compound	space group	system	functional	result
trigonal Sn₄Ge₉Si₃	P3m1	+3% strain applied along the [0001] axis	DFT (r2SCAN)	energy relative to the unstrained cell 9.343 meV/atom; uniaxial stress, positive in tension 3.987 GPa
orthorhombic YScIn₂N₄	Pmmm	+3% strain applied along the [001] axis	DFT-PBEsol	energy relative to the unstrained cell 9.841 meV/atom; uniaxial stress, positive in tension 8.303 GPa
rhombohedral Cd₅S₃Se₂	R3m	(112̄0) biaxial strain, ε = -1.5%	Stillinger-Weber (force field)	energy relative to the unstrained cell 4.535 meV/atom; mean in-plane stress, positive in tension -1.893 GPa
BiSbS3	C2	+1% biaxial strain in the (001) plane	CHGNet 0.3.0 (machine-learned potential)	energy relative to the unstrained cell 0.616 meV/atom; mean in-plane stress, positive in tension 0.086 GPa
PdNi7Si8	Pm	+1% biaxial strain in the (010) plane, other dimensions held	MACE-MPA-0 (machine-learned potential)	energy relative to the unstrained cell 2.763 meV/atom; mean in-plane stress, positive in tension 3.458 GPa
SnSi7C8	P3m1	+1.6% biaxial strain in the (0001) plane, other dimensions held	GFN1-xTB (tight binding)	energy relative to the unstrained cell 9.281 meV/atom; mean in-plane stress, positive in tension 7.778 GPa
rhombohedral Co₄GeSi₃	R3	(0001) biaxial strain, ε = -1%	DFT-PBEsol	energy relative to the unstrained cell 2.907 meV/atom; mean in-plane stress, positive in tension -4.290 GPa
InGa4P5	Imm2	+4.5% uniaxial strain along [100]	GFN1-xTB (tight binding)	energy relative to the unstrained cell 12.99 meV/atom; uniaxial stress, positive in tension 3.943 GPa
α-RhBi₂	-	(001) biaxial strain, ε = -3%	SevenNet-0 (machine-learned potential)	energy relative to the unstrained cell 14.64 meV/atom; mean in-plane stress, positive in tension -2.904 GPa
monoclinic WMoS₃Se	Cm	(100) biaxial strain, ε = +3%	PET-OMat-S+D3(BJ) (machine-learned potential)	energy relative to the unstrained cell 24.86 meV/atom; mean in-plane stress, positive in tension 7.059 GPa
tetragonal Ba₂TiSnO₆	P4/mmm	uniaxially strained by +3% along [100], zero transverse strain	rigid-ion Morse (force field)	energy relative to the unstrained cell 10.47 meV/atom; uniaxial stress, positive in tension 8.050 GPa
GaSc5N6	P-6m2	+3% uniaxial strain along [0001], other dimensions held	PET-OMat-S (machine-learned potential)	energy relative to the unstrained cell 9.704 meV/atom; uniaxial stress, positive in tension 7.372 GPa
tetragonal Ga₃AlAs₄	I4̄2m	(100) biaxial strain, ε = +0.5%	GFN1-xTB (tight binding)	energy relative to the unstrained cell 0.298 meV/atom; mean in-plane stress, positive in tension 0.408 GPa
trigonal GeBi₃SbTe₇	P3m1	(0001) biaxial strain, ε = -3%	rev-vdW-DF2	energy relative to the unstrained cell 12.95 meV/atom; mean in-plane stress, positive in tension -2.144 GPa
tetragonal ZrNbCN	P4mm	+3% (001) biaxial strain, out-of-plane dimension fixed	PET-OMAD-S (machine-learned potential)	energy relative to the unstrained cell 38.21 meV/atom; mean in-plane stress, positive in tension 16.36 GPa
monoclinic Bi₄PO₄I	C2/m	(010) biaxial strain, ε = +2%	DFT-PBEsol	energy relative to the unstrained cell 4.570 meV/atom; mean in-plane stress, positive in tension 1.933 GPa